{"compound": "amorphous InGaZnO4 (cooled at 270 K/ps)", "system": "Zn atom (neighbours O at 1.91, 1.91, 1.97 and 2.05 Å; nearest metal In at 2.93 Å), defect-free, quenched sample 4", "method": "r2SCAN ΔSCF", "remark": "not checked against measurements; a learned potential made the glass", "core-level Zn 2p binding-energy shift (relative to its element's mean in the defect-free film) [eV]": -0.16}